DFT results

Compound	Case	Theory	Remark	Result
amorphous Ga-Zn-O with Ga:Zn = 5:1	O atom (bonded to 3 Ga; 3.41 Å from the defect) at an O vacancy (charge 0; the missing O was bonded to 3 Ga; nearest metals Ga at 1.5 Å, Ga at 1.6 Å, Ga at 2.8 Å, Ga at 3.1 Å and Ga at 3.7 Å)	HSE06 on r²SCAN geometries	such values missed their lab check; a learned potential made the glass	¹⁷O NMR quadrupolar coupling parameter C_Q 4.99 MHz
amorphous In-Ga-O with In:Ga = 1:1	O atom (bonded to 2 In and 1 Ga; to 3 In and 1 Ga without the defect; 2.89 Å from the defect) at an O vacancy holding one H (charge -1; as H on metal; the missing O was bonded to 1 In and 2 Ga; nearest metals Ga at 1.7 Å, In at 2.0 Å, Ga at 3.0 Å, Ga at 3.5 Å and Ga at 3.5 Å)	DFT-r2SCAN	not checked against measurements; a learned potential made the glass; it may ionize in a larger cell; metals trap two of the electrons, and in HSE06 such forms are almost never as stable as charge +1; includes a lasting rearrangement of the glass; without the cell's charged background, about 0.2 eV higher per unit of positive charge; with the core hole its sign may differ	ΔE_B(O 1s, initial state) with respect to the pristine-film O average 0.77 eV; O 1s BE shift (initial state only, same atom, defective minus pristine) -0.05 eV